First-principles data

a collision-limit estimate on ωB97M-V//PBE0-D3(BJ) with Lindemann falloff gives the gas-phase reaction WI3 → WI2 + I (remark: not checked against measurements) a log10 of the upper-bound first-order rate constant (s⁻¹) at 300 °C under 100 Pa of N₂ of -12.0.
a collision-limit estimate on ωB97M-V//PBE0-D3(BJ) with Lindemann falloff predicts that the gas-phase reaction Al(CH3CH(CH3)O)I2 → Al(CH3CHO)I2 + CH3 (remark: not checked against measurements) has a log10 of the upper-bound first-order rate constant (s⁻¹) at 300 °C under 100 Pa of N₂ of -14.0.
a collision-limit estimate on r²SCAN-D4//PBE0-D3(BJ) with Lindemann falloff gives the gas-phase reaction WBr3 → WBr2 + Br (remark: not checked against measurements; a ground state's spin is unsure) a log10 of the upper-bound first-order rate constant (s⁻¹) at 300 °C under 100 Pa of N₂ of -20.0.
a collision-limit estimate on ωB97M(2)//PBE0-D3(BJ) with Lindemann falloff predicts that the gas-phase reaction Hacac → CH3C(OH)CHCO + CH3 (Hacac: acetylacetone (enol)) (remark: not checked against measurements) has a log10 of the upper-bound first-order rate constant (s⁻¹) at 300 °C under 100 Pa of N₂ of -15.9.